Calculated properties

Crystal  Theory  Lowest optical-branch frequency at the BZ center (negative for an imaginary mode) [cm⁻¹]  Mean κ_lat (T = 300 K) [W/(m K)]  Average κ_L at room temperature (isotopically pure) [W/(m K)]  expt.
PdF2-type MgF2  GGA-PBEsol  118.1  8.859  8.934  MgF2 (P42/mnm): thermal conductivity = 15 W/(m K) (293 K)